First-principles data

crystal	space group	theory	average Ge-site bond length (4 nearest neighbors) [Å]
thortveitite-type scandium pyrogermanate	-	r²SCAN	1.751
GeAsS3	C2/m	r2SCAN+rVV10	2.232
CdHg3Ge2Si2P8	#5	r²SCAN	2.425
ordered Ge0.2Si0.8C	#8	r²SCAN	1.964
Mg2Ge3ZnO6	#6	r2SCAN+rVV10	2.018
GeS2 (germanium disulfide)	#14	HSE06+D3	2.219